DFT results

[ωB97X-D3(BJ)] gaseous GeHF3⁻, doublet, anion of: trifluorogermane: largest angle subtended at Ge by F and H = 104 °